* Zn₂BeSe₃ [Cmc2₁, No. 36]: r2SCAN+rVV10 net magnetic moment 0.0 μB/atom
* Ti5CS4 [R-3m]: r²SCAN net magnetic moment 0.0 μB/atom